{"compound": "KScSe2", "space_group": "R-3m", "system": "gap: HSE06, wavelength: 589, thickness: 500", "method": "r2SCAN+rVV10 with independent particles and HSE06's gap, at long wavelengths", "independent-particle refractive index in the long-wavelength limit": 2.39, "independent-particle birefringence Δn in the long-wavelength limit": 0.176}
{"compound": "SrMn4O5", "space_group": "C2/c", "method": "r2SCAN+U", "mean atomic volume [Å³/atom]": 14.7}
{"compound": "orthorhombic Sc7ZrTi", "space_group": "Ama2", "method": "r2SCAN", "volumetric mass density [g/cm^3]": 3.52, "energy above the lowest-energy combination of other phases [meV/atom]": 47, "crystal binding energy relative to isolated atoms [eV per atom]": 4.24, "DOS at EF [per eV per atom]": 0.99}
{"compound": "monoclinic K2AgF4", "space_group": "P21/c", "method": "r2SCAN", "volumetric mass density [g/cm^3]": 3.59, "energy above the lowest-energy combination of other phases [meV/atom]": -10, "crystal binding energy relative to isolated atoms [eV per atom]": 3.46}